Simulation summary

formula & space group & theory & result \\
\hline
CoIn$_{2}$ & P4/mmm & r2SCAN & calculated band gap 0.00 eV \\
Sn$_{3}$Sb$_{2}$As & I4/mmm & r2SCAN+rVV10 & band center ε_5p − E$_{F}$ of occupied Sb states -3.07 eV; number of electrons in occupied 4s states per As atom 1.7; band center ε_4s − E$_{F}$ of occupied As states -10.55 eV; number of electrons in occupied 4p states per As atom 3.6; band center ε_4p − E$_{F}$ of occupied As states -2.82 eV \\
C$_{6}$H$_{5}$Cl$_{3}$KNO$_{5}$Ru & P$\bar{1}$ & r2SCAN+rVV10 & average QTAIM charge of Cl -0.58 e \\
Ta$_{3}$MoMn$_{8}$ & P3m1 & r2SCAN & number of electrons in occupied 5d states per Ta atom 4.1; band center ε_5d − E$_{F}$ of occupied Ta states -2.25 eV; number of electrons in occupied 4d states per Mo atom 5.4; band center ε_4d − E$_{F}$ of occupied Mo states -2.14 eV; number of electrons in occupied 3d states per Mn atom 5.7; band center ε_3d − E$_{F}$ of occupied Mn states -2.88 eV \\
Hf$_{4}$AuC$_{3}$ & P6$_{3}$/mmc & r2SCAN & single-crystal elastic constant C11 390 GPa; single-crystal elastic constant C12 103 GPa; single-crystal elastic constant C13 117 GPa; single-crystal elastic constant C33 300 GPa; single-crystal elastic constant C44 68.6 GPa \\
LaBiF$_{6}$ & Amm2 & r2SCAN+SOC & E$_{g}$ (r2SCAN+SOC) 4.63 eV \\
Rh$_{2}$Te & Pnma & r2SCAN & Im ε$_{inter}$ at ħω = 3 eV 17; Im ε$_{inter}$ at ħω = 5 eV 6.8 \\
K$_{2}$CaMg$_{5}$Si$_{8}$O$_{22}$(OH)$_{2}$ & C2 & r2SCAN & modulus of the hydrogen nuclear quadrupole coupling e²Qq/h 0.335 MHz; highest ν$_{NQR}$(H) 0.252 MHz \\